Simulation summary

compound  symmetry  system  functional  remark  result
monoclinic hafnium oxide  -  Pdᵢ diffusion, path: the lowest for long-range travel within one plane, charge 0  r2SCAN meta-GGA  a rival form or path lies close; it may have changed its form; not checked against measurements  migration barrier E_m (ε_biaxial = +2%, (001) plane) 2.143 eV
CuAu-I ordered In₀.₅Ga₀.₅As  -  Oᵢ diffusion, an ordered alloy, path: the lowest for long-range travel within one plane, charge 0  r2SCAN meta-GGA  a rival form or path lies close; it may have changed its form; not checked against measurements  migration barrier E_m (ε_biaxial = +2%, (001) plane) 1.429 eV
α-gallium nitride  -  Clᵢ diffusion, path: the lowest for long-range travel, charge +1  r2SCAN meta-GGA  a rival form or path lies close; it may have changed its form; not checked against measurements  migration barrier E_m (ε_biaxial = +2%, (001) plane) 0.944 eV; minimum hopping barrier among orientations at ε = +1% under uniaxial stress σ ∥ [100] 0.992 eV
IGZO (InGaZnO₄)  P2/m  Brᵢ diffusion, with its cations ordered, path: the lowest for long-range travel along one line, charge +1  r2SCAN meta-GGA  a rival form or path lies close; it may have changed its form; not checked against measurements  migration barrier E_m (ε_biaxial = +2%, (001) plane) 1.589 eV